* amorphous SiO2 with 4.1 OH per nm², reaction O-H* + Ru(EtCp)(NC4H4) → O-Ru(NC4H4)* + EtCpH (Ru(EtCp)(NC4H4) = (ethylcyclopentadienyl)(pyrrolyl)ruthenium), 1.45 nm² cell, gas at 10 Pa: transition-state theory on rev-vdW-DF2//r2SCAN+rVV10 (remark: this method missed its lab check on sticking probabilities; a lower path may exist; one patch of a glass that a learned potential made; the adsorbed and transition states count from slightly different forms of the surface; the reference surface relaxed to a lower form; the slab has a lower form; with estimated vibrations) log10 of the rate constant of the reaction from the adsorbed state in s⁻¹ (250 °C) -5.0